First-principles data

formula	symmetry	method	remark	result
Ag2GeSe2S	Cmc21	r²SCAN	-	electronic band gap at the r2SCAN level without SOC 0.50 eV
Cs2KAgO2	Pnnm	r²SCAN+rVV10	-	E_above_hull 48 meV per atom; E_coh 2.94 eV/atom; mass density 4.89 g/cm3
ordered LaSn0.5Si0.5	Amm2	r²SCAN	-	minimum Si–Si interatomic distance 2.52 Å; minimum Sn–Sn interatomic distance 2.87 Å; La–Si nearest-neighbor distance 3.15 Å; La–Sn nearest-neighbor distance 3.23 Å
C13H19NO7	P21	r²SCAN+rVV10	-	C 2p orbital occupancy per atom 2.6; normalized first moment of the occupied C 2p projected density of states about the VBM -5.54 eV; H 1s orbital occupancy per atom 0.6; normalized first moment of the occupied H 1s projected density of states about the VBM -5.61 eV; O 2p orbital occupancy per atom 4.6; normalized first moment of the occupied O 2p projected density of states about the VBM -3.91 eV
ZnMn3O7	R-3	HSE06	-	computed direct band gap 3.49 eV
Ba2GaO3F	P4/nmm	r²SCAN	-	modulus of rigidity (G) 44.1 GPa; Young's modulus E 115 GPa; Poisson's ratio (μ) 0.30; mass density 6.23 g/cm3; B 93.4 GPa; universal elastic anisotropy index 0.93
KCaPS4	P21/m	r²SCAN+rVV10	-	electron band mass 0.89 m_0
Rb3Tm2BiTe6	C2/m	r²SCAN+rVV10 shifted to the HSE06 gap	4f levels left out	photon energy hν at the 1 per micron onset of direct absorption 2.98 eV; computed onset energy in excess of the band gap Eg 0.24 eV; photon energy hν at the 10 per micron onset of direct absorption 2.98 eV; α_direct at λ = 589 nm 0.00 per μm; ideal solar conversion efficiency of a 0.5 micron thick PV cell without phonon-assisted absorption 4.3 %
ZnNiRhO4	Imma	r²SCAN+U	-	Zn–O nearest-neighbor distance 1.96 Å; Rh–O nearest-neighbor distance 1.98 Å; Ni–O nearest-neighbor distance 2.01 Å
CuAu3ZnGa	P21/m	r²SCAN	-	L* (CIELAB colour) 88; CIE 1976 a* coordinate 0.00; colour coordinate b* 5; CIELAB chroma 5
PbTaSe2	P-6m2	r²SCAN	-	spectral position of the reflectivity minimum 460 nm; dip reflectance 35 %
LaMgNi2As2	P-3m1	r²SCAN	-	Ni–As nearest-neighbor distance 2.41 Å; Mg–Ni nearest-neighbor distance 2.66 Å; La–As nearest-neighbor distance 3.11 Å